YZn$_{6}$Ga$_{2}$ [P4/mmm, No. 123], neutral Y vacancy, 36-atom supercell
functional: HSE06
remark: doubtful
DOS near E$_{F}$ (about ±0.4 eV): 0.220 states/eV per atom

CaRu$_{2}$BGe$_{2}$ [P4/mmm, No. 123]
functional: HSE06
DOS near E$_{F}$ (about ±0.4 eV): 0.261 states/eV per atom

MgCu$_{2}$SnTe$_{4}$ [P$\bar{4}$2m, No. 111]
functional: BLYP
remark: doubtful: the average over energy may be far from the value at the Fermi level itself, and can even change the other way
DOS near E$_{F}$ (about ±0.4 eV): 0.226 states/eV per atom

Nb$_{2}$MoRu [P4/mmm, No. 123], neutral Mo vacancy, 32-atom supercell
functional: PBEsol
DOS near E$_{F}$ (about ±0.4 eV): 0.596 states/eV per atom

YSi2 [P6/mmm], Li substituting for Si, 6.25% Li
functional: PBEsol
DOS near E$_{F}$ (about ±0.4 eV): 0.455 states/eV per atom

MgRh$_{4}$In$_{3}$ [I4/mmm, No. 139], Tl replacing In (site 1 of 2), doped with 8.33% thallium
functional: PBEsol
DOS near E$_{F}$ (about ±0.4 eV): 0.274 states/eV per atom

Sc$_{5}$Te$_{2}$ [Cmcm, No. 63]
functional: PBEsol
remark: doubtful: it relaxed to a cell whose proportions differ from the given one's by over 8%
DOS near E$_{F}$ (about ±0.4 eV): 1.018 states/eV per atom

MgSn$_{2}$ [R32, No. 155], neutral Sn-on-Mg antisite defect, 24-atom supercell
functional: PBEsol
remark: doubtful
DOS near E$_{F}$ (about ±0.4 eV): 0.434 states/eV per atom

Sr2In3 [C2/m]
functional: MS-PBEl
DOS near E$_{F}$ (about ±0.4 eV): 0.707 states/eV per atom

Sc$_{3}$As$_{2}$Te [P6$_{3}$/mmc, No. 194], Cl replacing Te, 1 in every 8 substituted
functional: r2SCAN+SOC
DOS near E$_{F}$ (about ±0.4 eV): 0.320 states/eV per atom

IrSn$_{4}$ [C2/m, No. 12], neutral Ir vacancy, 30-atom supercell
functional: vdW-DF-cx
DOS near E$_{F}$ (about ±0.4 eV): 0.417 states/eV per atom

L21 NbCo$_{2}$Al, Fe replacing Co, 1 in every 16 substituted
functional: optB88-vdW
DOS near E$_{F}$ (about ±0.4 eV): 0.534 states/eV per atom
spin polarisation in the vicinity of the Fermi level: 24.24 %
total spin moment per cell: 15.1 Bohr magnetons
maximum spin magnetic moment on a single atom: 0.970 Bohr magnetons

CaLaY$_{2}$C$_{8}$ [Imma, No. 74]
functional: PBEsol
DOS near E$_{F}$ (about ±0.4 eV): 0.226 states/eV per atom
enthalpy of mixing ΔH$_{mix}$ from the P4/nmm end members LaYC$_{4}$ and CaYC$_{4}$: 0.106 meV per atom

TiS (titanium(II) sulfide) [P6$_{3}$/mmc, No. 194], Cr replacing Ti, 1 in every 18 substituted
functional: r2SCAN+rVV10
remark: doubtful: the cells may be in different spin or electronic states, so their differences needn't come from the stated change
DOS near E$_{F}$ (about ±0.4 eV): 0.587 states/eV per atom

Y2MnCuC [P4/mmm]
functional: BEEF-vdW
remark: not the ground state
DOS near E$_{F}$ (about ±0.4 eV): 0.799 states/eV per atom
spin polarisation in the vicinity of the Fermi level: -40.07 %
maximum spin magnetic moment on a single atom: 2.472 Bohr magnetons

ordered La$_{4}$Si$_{0.5}$Ge$_{2.5}$ [I$\bar{4}$, No. 82]
functional: LDA
remark: doubtful: the average over energy may be far from the value at the Fermi level itself, and can even change the other way
DOS near E$_{F}$ (about ±0.4 eV): 0.585 states/eV per atom

A15 Ti$_{3}$Ir [Pm$\bar{3}$n, No. 223], Mg replacing Ir, doped with 12.5% magnesium
functional: SCAN+rVV10
DOS near E$_{F}$ (about ±0.4 eV): 1.279 states/eV per atom

Ge$_{2}$Si$_{3}$C$_{3}$ [Pm, No. 6]
functional: HISS
DOS near E$_{F}$ (about ±0.4 eV): 0.153 states/eV per atom

V$_{3}$NiO$_{8}$ [C2, No. 5], neutral O vacancy (site 1 of 4), 24-atom supercell
functional: LDA
DOS near E$_{F}$ (about ±0.4 eV): 0.613 states/eV per atom
total spin moment per cell: 0.000 Bohr magnetons
maximum spin magnetic moment on a single atom: 0.000 Bohr magnetons

La$_{8}$GeTe$_{4}$S$_{3}$ [R$\bar{3}$m, No. 166], neutral Te self-interstitial, 32-atom supercell
functional: PBEsol
DOS near E$_{F}$ (about ±0.4 eV): 0.437 states/eV per atom

Ni3Sb [Pm-3n], neutral Sb vacancy, 32-atom cell
functional: r2SCAN+rVV10
remark: doubtful: the average over energy may be far from the value at the Fermi level itself, and can even change the other way
DOS near E$_{F}$ (about ±0.4 eV): 1.305 states/eV per atom

Ba$_{4}$SrIn$_{6}$ [P$\bar{6}$m2, No. 187], neutral In vacancy (10-fold site), 33-atom supercell
functional: r2SCAN
DOS near E$_{F}$ (about ±0.4 eV): 0.641 states/eV per atom

FePtPdNi [I$\bar{4}$m2, No. 119]
functional: r2SCAN+rVV10
DOS near E$_{F}$ (about ±0.4 eV): 0.750 states/eV per atom
spin polarisation in the vicinity of the Fermi level: -62.82 %
maximum spin magnetic moment on a single atom: 3.423 Bohr magnetons

Hf2TaMoSi2 [Pmn21], neutral Hf vacancy (9-fold site), 24-atom cell
functional: SCAN+rVV10
DOS near E$_{F}$ (about ±0.4 eV): 0.455 states/eV per atom

Zr$_{5}$Sb$_{4}$ [P6$_{3}$/mcm, No. 193], Hf replacing Zr (7-fold site), doped with 5% hafnium
functional: PBEsol
DOS near E$_{F}$ (about ±0.4 eV): 0.588 states/eV per atom

Sc$_{4}$Si$_{2}$C [Fmmm, No. 69]
functional: MS-PBEl
DOS near E$_{F}$ (about ±0.4 eV): 0.237 states/eV per atom

Zr$_{2}$NbCN$_{2}$ [I4/mmm, No. 139]
functional: r2SCAN-L
DOS near E$_{F}$ (about ±0.4 eV): 0.319 states/eV per atom

Na$_{2}$MoF$_{6}$ [P$\bar{3}$1m, No. 162], neutral Mo-on-Na antisite defect, 27-atom supercell
functional: PBEsol
DOS near E$_{F}$ (about ±0.4 eV): 0.366 states/eV per atom
spin polarisation in the vicinity of the Fermi level: 99.89 %
total spin moment per cell: 11 Bohr magnetons
maximum spin magnetic moment on a single atom: 1.961 Bohr magnetons

CoNbGe2 [P4/nmm], neutral Ge interstitial, 32-atom cell
functional: HSE06
DOS near E$_{F}$ (about ±0.4 eV): 0.368 states/eV per atom

Y$_{6}$CuSe$_{3}$S$_{2}$ [C2/m, No. 12]
functional: PBEsol
DOS near E$_{F}$ (about ±0.4 eV): 0.419 states/eV per atom

Ca$_{6}$Mg$_{2}$N [Fm$\bar{3}$m, No. 225]
functional: rev-vdW-DF2
DOS near E$_{F}$ (about ±0.4 eV): 0.836 states/eV per atom

MnFe$_{4}$PdNi$_{4}$ [P4mm, No. 99]
functional: HSE06
remark: doubtful: it relaxed to a cell whose proportions differ from the given one's by over 8%
DOS near E$_{F}$ (about ±0.4 eV): 0.295 states/eV per atom
spin polarisation in the vicinity of the Fermi level: -26.22 %
maximum spin magnetic moment on a single atom: 4.249 Bohr magnetons